Mn2Al [I4/mmm], temperature: 300 by Boltzmann equation in r2SCAN → mean width of the phonons, as a share of their frequency, at 300 K by the Boltzmann equation in r2SCAN 0.85 %, share of the lattice thermal conductivity that is tunnelling between modes at 300 K by the Boltzmann equation in r2SCAN 0.81 %
Ta2AuAl3 [P63/mmc], temperature: 300 by Boltzmann equation in r2SCAN → mean width of the phonons, as a share of their frequency, at 300 K by the Boltzmann equation in r2SCAN 0.70 %, share of the lattice thermal conductivity that is tunnelling between modes at 300 K by the Boltzmann equation in r2SCAN 1.00 %
hexagonal Hf6NiAl2 [P-62m], temperature: 300 by Boltzmann equation in r2SCAN → mean width of the phonons, as a share of their frequency, at 300 K by the Boltzmann equation in r2SCAN 2.38 %, share of the lattice thermal conductivity that is tunnelling between modes at 300 K by the Boltzmann equation in r2SCAN 5.48 %